Simulation summary

hexagonal SrNiO₃, XPS Sr 3d5/2 signal / HSE06 hybrid DFT / binding energy from the valence band top 129.74 eV
tetragonal Cu₂AlBS₄ (#82), XPS S 2p3/2 signal / HSE06 hybrid DFT / binding energy from the valence band top 161.55 eV
SrMnSbF (P4/nmm), Sb 3d5/2 core level / HSE06 hybrid DFT / binding energy from the valence band top 524.39 eV
NASICON-type CuTi₂(PO₄)₃, XPS O 1s signal / HSE06 hybrid DFT / binding energy from the valence band top 529.63 eV